First-principles data

HSE06 hybrid DFT run on BaSrGe (F-43m) finished: calculated lowest direct bandgap = 0.577 eV
HISS run on GeSi₅C₂ (Pmm2, no. 25), +3.6% [100] uniaxial strain, lateral dimensions fixed (remark: doubtful) finished: calculated lowest direct bandgap = 0.497 eV